r2SCAN+rVV10 predicts that one CH4 molecule in GeSe2 glass (most stable site in a single supercell, center 3.61 Å from the nearest unperturbed host atom, shortest guest–host distance d(H–Se) = 3.09 Å, static) (remark: a learned potential made the glass) has an ω_harm of the guest (7th highest mode, fixed host) of 1310 cm^-1, an ω_harm of the guest (8th highest mode, fixed host) of 1300 cm^-1, an ω_harm of the guest (9th highest mode, fixed host) of 1300 cm^-1, an ω_harm of the guest (10th highest mode, fixed host) of 180 cm^-1, an ω_harm of the guest (11th highest mode, fixed host) of 140 cm^-1 and an ω_harm of the guest (12th highest mode, fixed host) of 120 cm^-1. r2SCAN+rVV10 gives an O atom (in C5H3F6O2; bonded to H and C; donating an H bond to O) of reacted hexafluoroacetylacetone (enol) (turned into C5H3F6O2 (with H from the slab, on Si)) on H/Si(110) (1 ML, one H on each top Si) (surface coverage 0.80 nm⁻²) (remark: other products may be lower) a length of the O–H bond of 0.97 Å, a length of the O–C bond of 1.34 Å, a hydrogen-bond distance from the donated H to the O acceptor of 2.17 Å and a height above the topmost non-hydrogen atom of the adsorbate-free surface of 3.1 Å. TASK on r2SCAN geometries predicts that InAlP2 (P-4m2) with a substitutional Cd concentration of 3.4×10²⁰/cm³ (3.12% of Al lattice sites) (chemically ordered alloy, periodic neutral impurities, r2SCAN lattice of the undoped host, spin-orbit coupling neglected) (remark: not checked against measurements) has an energy of the conduction valley at 0.21 of the way from Γ to Z relative to the band edge in the undoped host of 0.109 eV, a change on doping in the energy of the conduction valley at 0.21 of the way from Γ to Z relative to the band edge of -0.007 eV, a R-valley energy referenced to the CBM in the undoped host of 0.103 eV and a Δ(ER − E_CBM) of the conduction valley at R on doping of -0.012 eV. DFT-r2SCAN predicts that interstitial copper paired with a germanium dopant on a silicon site in alpha-quartz SiO2 (ground-state structure at each charge state q) (remark: not checked against measurements) has a ΔV_rel (q = +1, EF = EV) of 11.0 Å^3, a relaxation volume of the defect with charge +1, electron chemical potential at the CBM of 25.9 Å^3, a linear strain dependence of the formation energy under in-plane biaxial tension on (001), defect charge +1, Fermi level pinned at the valence band edge of -53 meV/%, a minimum ∂E_form/∂ε over orientations, uniaxial tension along [100] with lateral relaxation, charge state +1, Fermi level at Ev of -37 meV/% and a max. dE_f/dε over orientations (uniaxial stress ∥ [100], tensile ε > 0, q = +1, EF = E_VBM) of -13 meV/%. rev-vdW-DF2 gives MeCp–SiCl3 bond breaking, cyclo[C(CH3)(SiCl3)CHCHCHCH]* → (MeCp)* + SiCl3*, on Si-terminated ZrSi2 (021) (lattice parameters c < a < b) (remark: this method missed its lab check; further bonds break past the saddle) an activation energy from the adsorbed reactant of 1.38 eV and a transition-state energy relative to the gas-phase reactant of 0.26 eV. HSE06 on r2SCAN geometries gives a Zn atom (bonded to 4 O; 2.43 Å from the defect) at interstitial H (charge -1; as a hydroxyl; nearest metals Zn at 2.4 Å, Zn at 2.5 Å, Zn at 2.6 Å, Zn at 2.8 Å and In at 3.3 Å) in amorphous indium-zinc oxide (1:1 In:Zn) (remark: such values missed their lab check; a learned potential made the glass; it may ionize in a larger cell; metals trap two of the electrons, and in HSE06 such forms are almost never as stable as charge +1) a C_Q (e²qQ/h) of ⁶⁷Zn of -29.3 MHz. DFT-r2SCAN gives an In atom (bonded to 6 O; 2.83 Å from the defect) at an O vacancy holding two H (charge +2; as one H on metal and a hydroxyl; the missing O was bonded to 1 In and 2 Ga; nearest metals Ga at 1.8 Å, Ga at 2.0 Å, In at 2.6 Å, In at 3.3 Å and In at 3.3 Å) in amorphous In-Ga oxide (In:Ga = 2:1) (remark: such values missed their lab check, which had only other elements; a learned potential made the glass; includes a lasting rearrangement of the glass) a ¹¹⁵In NMR quadrupolar coupling parameter C_Q of -188 MHz and an asymmetry parameter η of the electric field gradient tensor of 0.59. DFT-r2SCAN gives an O atom (bonded to 3 Ga; 3.05 Å from the defect) at an O vacancy with one H 2.6 Å away (charge -1; as H on metal; the missing O was bonded to 2 In and 1 Ga; the metals nearest to the vacant site are Ga at 1.6 Å, In at 1.9 Å, In at 2.0 Å, Ga at 3.6 Å and In at 3.7 Å) in amorphous indium-gallium oxide (1:1 In:Ga) (remark: such values missed their lab check; a learned potential made the glass; metals trap two of the electrons, and in HSE06 such forms are almost never as stable as charge +1) a ¹⁷O C_Q of 6.51 MHz and an asymmetry parameter η of the electric field gradient tensor of 0.38. DFT-PBEsol gives a single Cu adatom on Al(111) with Ta in a quarter of its top layer (remark: not checked against measurements; the adatom is metastable, as it's lower once it enters or rearranges the surface; the added element's arrangement is assumed) an adatom migration barrier for hopping in the most favourable direction of 0.290 eV. r2SCAN on HSE06 geometries gives a nickel dopant on a silicon site in zinc-blende SiGe (an ordered alloy, charge -2, spin 1, about C3v symmetry, nucleus: Ni with 4 Ge at 2.33 Å, part of the defect and with the most spin) a Voronoi atomic spin population ρ of 1.054 electrons. TASK predicts that the N_O defect near the Al2SiO5-on-GaN(0001) interface (z = 0.8 Å into the a-Al2SiO5 from interface 1, GaN Ga face (0001) against amorphous Al2SiO5, coordinated by 2 Al and 1 Ga) (remark: one site in one model; one charge is only metastable; the glass itself may hold the carrier; not converged with the cell's size; the same calculation in HSE06 missed its lab check) has a trap energy ET − EV for the +3/+2 transition, with respect to the GaN valence band of -0.69 eV. HSE06 on r2SCAN geometries predicts that an In atom (bonded to 5 O at 2.05 to 2.24 Å) in non-crystalline In–Ga–Zn oxide with [In]:[Ga]:[Zn] = 3:1:1 (quenched structure 8, no defects) (remark: such values missed their lab check, which had only other elements; a learned potential made the glass) has a ¹¹⁵In NMR quadrupolar coupling parameter C_Q of -258 MHz. RPBE//rev-vdW-DF2 gives HCHO adsorbed on η2-CuAl(001) terminated by Al and Cu (axes b < c < a) (remark: the same calculation in rev-vdW-DF2 missed its lab check on binding energies) a harmonic free energy of adsorption at 10 Pa and 200 °C of -0.31 eV, a harmonic free energy of adsorption at 10 Pa and 300 °C of -0.06 eV and a harmonic free energy of adsorption at 10 Pa and 400 °C of 0.19 eV. DFT-r2SCAN gives a Zn atom (bonded to 3 O and 1 H; to 4 O without the defect; 1.72 Å from the defect) at an O vacancy holding two H (charge +2; as one H on metal and a hydroxyl; the missing O was bonded to 4 Zn; nearest metals Zn at 1.7 Å, Zn at 2.0 Å, Zn at 2.2 Å, Zn at 2.6 Å and In at 3.1 Å) in amorphous indium-zinc oxide (1:5 In:Zn) (remark: not checked against measurements; a learned potential made the glass; includes a lasting rearrangement of the glass; without the cell's charged background, about 0.2 eV higher per unit of positive charge; with the core hole its sign may differ) an initial-state chemical shift of the Zn 1s binding energy from its mean in the defect-free film of 0.56 eV and a ΔEB(Zn 1s, initial state) with respect to the same site in the defect-free cell of 0.67 eV. HSE06-D3(BJ)//r2SCAN+rVV10 gives the reaction (O)2InMe* + H2O → (O)2In(OH)* + CH4 (co-reactant's ligand exchange; following O-H* + InMe3 → O-InMe2* + CH4 and then O-H* + O-InMe2* → (O)2InMe* + CH4; the grafted In is bonded to three O of the surface) on hydroxylated bixbyite In2O3(111), with 3.4 bridging OH per nm² (1.78 nm² cell) (remark: not checked against measurements) an adsorption energy of the reactant before it reacts (negative values mean binding) of -0.93 eV, an E_rxn (separated products vs. separated reactants) of -0.15 eV, a pre-desorption reaction energy, from separated reactants to adsorbed products of -0.35 eV and an energy of desorption of the gaseous product of 0.20 eV. ωB97M-V/SMD//B3LYP-D4 gives aqueous H2O2 with HF oxidizing the Ge-Ge bond of the germanium model cluster GeH(GeH3)2-GeH3 (3 extra waters included explicitly, relative to the preassociated etchant at 1 M, single-step oxidation path) (remark: this method missed its lab check; probably too high, as this functional overestimates saddles with a long O-O bond) an electronic energy of the transition state relative to the separated reactants (2 Ge-O bonds form, Ge-Ge breaks, O-O breaks and H transfer) of 121.1 kJ/mol.